{"compound": "monoclinic AlRh", "space_group": "C2/m", "method": "DFT-r2SCAN", "mean distance from the Rh site to its first shell of neighbours [Å]": 2.661}